Calculated properties

According to vdW-DF3-opt1, a film with its surfaces parallel to the (110) planes of MgAuIn (about 9 Å thick) has a density of states within about 0.2 eV of the Fermi energy of 0.405 states/eV per atom.
At the HSE06 level, the neutral point defect Va_{Ge} (site 3 of 8) in SnSiGe₂ in P1, #1 (32-atom cell, from the pure elements) (remark: doubtful: it includes the strain energy of another functional's geometry) shows a formation energy of 2.48 eV.
According to WC, Mg2Y3Au2AgIn in Cm has a density of states within about 0.4 eV of the Fermi energy of 0.674 states/eV per atom.
At the r2SCAN level, Y6As5Bi in C2/m shows a unit cell dimension a of 7.244 Å, a cell length b of 12.54 Å, a unit cell dimension c of 7.234 Å, a ρ_calc of 5.992 g cm⁻³, a mean nearest-neighbor separation of 2.895 Å and an interaxial angle β in the conventional cell of 109.5 degrees.